Task: estimate the r²SCAN result for SnPdNiLaSb [P4/nmm].
Answer: heat of formation -0.83 eV atom⁻¹

Q: What does HSE06 give for MnNa2Te3 [C2/m]?
A: The calculated single-spin-channel band gap is 2.45 eV.

Q: What does r2SCAN+rVV10 give for PaK3Te8 [I-42m]?
A: The average K Bader charge is 0.83 e, the average Pa Bader charge is 1.85 e and the average Te Bader charge is -0.54 e.

Q: What does r²SCAN give for Ni4Ca4Si3 [Cmcm]?
A: The reflectance at 450 nm is 46 %, the reflectance at 550 nm is 48 %, the reflectance at 633 nm is 56 % and the reflectance at 650 nm is 57 %.